DFT results

r²SCAN run on V3WRu2 (P4/mmm) finished: average Bader volume per V atom = 9.5 Å^3, average Bader volume per W atom = 17.8 Å^3, average Bader volume per Ru atom = 18.0 Å^3
r²SCAN run on Ta6Mo5Ga (Immm) finished: average Bader volume per Ta atom = 15.6 Å^3, average Bader volume per Mo atom = 17.9 Å^3, average Bader volume per Ga atom = 16.4 Å^3